First-principles data

- Zr2ZnIn in Cmmm: r²SCAN a-axis lattice constant 6.154 angstrom, b lattice parameter 8.384 angstrom, c 3.142 angstrom, density ρ 7.431 g/cm^3, ⟨d_NN⟩ 3.038 angstrom
- CsRbWF6 in P3m1: HSE (remark: without LO-TO splitting) top zone-centre optical mode 607 cm-1
- InGa2BPN3 in Cm: r²SCAN (remark: without LO-TO splitting) top zone-centre optical mode 1001 cm-1
- CeAu2Mg in Fm-3m: GGA-PBEsol (remark: doubtful: the average over energy may be far from the value at the Fermi level itself, and can even change the other way) average DOS within approximately ±0.2 eV of the Fermi level 2.110 states/eV per atom
- LaNb2Ru3 in P4/mmm, +1.6% equibiaxial strain in (100): HSE average volume per atom 18.2 Å^3/atom
- AlB2N2P in P3m1: rVV10 frequency of the lowest Γ-point optical mode (negative values denote imaginary frequencies) 14.44 cm-1
- Sc2Zr2Au in I4/mmm: GGA-PBEsol average DOS within approximately ±0.2 eV of the Fermi level 1.160 states/eV per atom, intraband plasma frequency ω_p (isotropic average) 3.952 eV, intraband plasma energy for polarisation parallel to the basal plane 4.056 eV, ω_p ∥ c 3.735 eV, (ρλ)_avg over directions 10.78 10⁻¹⁶ Ω m², bulk resistivity × MFP, basal plane 10.27 10⁻¹⁶ Ω m²
- B2PAs in P-4m2, P = 8 GPa: DFT-LDA average volume per atom 11.7 Å^3/atom
- BaMgSe2O6 in R-3: r2SCAN+D3(BJ) calculated bandgap 4.74 eV
- SnGe in P3m1, +0.75% equibiaxial strain in (11-20): r²SCAN out-of-plane strain ε_⊥ for the (11-20) orientation -0.354 %
- MgCdSn2P4 in I-4: HSE calculated lowest direct band-gap energy E_dir 1.706 eV
- Ba2CaZn3O3S3 in R3: GGA-PBEsol average volume per atom 19.3 Å^3/atom
- Li2Ga2SeTe3 in C2: r²SCAN calculated bandgap 2.21 eV
- Sc2InYN4 in P4mm: r²SCAN average volume per atom 12.7 Å^3/atom
- YNi3Cu2 in P6/mmm, +0.75% equibiaxial strain in (0001): MACE-MPA-0 (machine-learned potential) (remark: without LO-TO splitting) top zone-centre optical mode 277 cm-1
- PtS2 in P6_3mc: rev-vdW-DF2 ΔH_f -0.47 eV per atom; vs measured: PtS2 (P-3m1): formation enthalpy = -108.8 kJ/mol